Task: estimate the VASP (HSE06 on PBE+U geometries) result for Sr in 1000 nm of Ga19In17N36, doped to 7e16 cm⁻³.
Answer: trap energy measured from the top of the valence band 0.7932 eV, decimal logarithm of the non-radiative Shockley–Read–Hall lifetime -9.40 s, voltage at open circuit 1.16 V and log10(J$_{dark}$) -13.8 A/cm²

Task: estimate the VASP (PBE+U) result for the (Li, O) pair in the Al$_{20}$Ga$_{16}$N$_{36}$ host.
Answer: trap energy measured from the top of the valence band 1.130 eV, log10(c$_{p}$) -6.19 cm³/s, temperature position of the DLTS peak 485 K and radiative electron-capture coefficient C$_{n}$ 0.178 10⁻¹³ cm³/s

Q: What does HSE06 with charge correction, and PBE+U band edges corrected to HSE06 give for Zn-doped AlN?
A: The trap energy measured from the top of the valence band is 0.9223 eV.

Task: estimate the VASP (PBE+U) result for calcium in a 250 nm thick film of Ga$_{21}$In$_{15}$N$_{36}$ with a doping level of 1×10^18 cm^-3.
Answer: trap energy measured from the top of the valence band 0.4558 eV, decimal logarithm of the non-radiative Shockley–Read–Hall lifetime -5.96 s, voltage at open circuit 1.51 V and log10(J$_{dark}$) -26.3 A/cm²

Q: What does VASP (HSE06 on PBE+U geometries) give for Ba in 30 nm of Ga18In18N36?
A: The trap energy measured from the top of the valence band is 1.116 eV, the electron capture barrier ΔE$_{b}$ is 0.000740 eV, the decimal logarithm of the non-radiative Shockley–Read–Hall lifetime is -9.87 s and the log10(IQE) at J = 10 A cm⁻² is -2.44 %.

Task: estimate the VASP (HSE06 on PBE+U geometries) result for Sr–O in Ga32In4N36.
Answer: trap energy measured from the top of the valence band 0.5443 eV, optical emission energy E$_{em}$ 1.78 eV and radiative electron-capture coefficient C$_{n}$ 0.696 10⁻¹³ cm³/s

Task: estimate the VASP (PBE+U) result for Mg-doped Al$_{8}$Ga$_{28}$N$_{36}$.
Answer: trap energy measured from the top of the valence band 0.3681 eV, hole capture barrier height 0.00141 eV, log10(c$_{p}$) -4.72 cm³/s and temperature position of the DLTS peak 150 K

Task: estimate the VASP (PBE+U) result for 30-nm-thick Ca-doped Ga$_{17}$In$_{19}$N$_{36}$.
Answer: trap energy measured from the top of the valence band 0.4944 eV, decimal logarithm of the non-radiative Shockley–Read–Hall lifetime -6.73 s and log10(IQE) at J = 10 A cm⁻² 1.72 %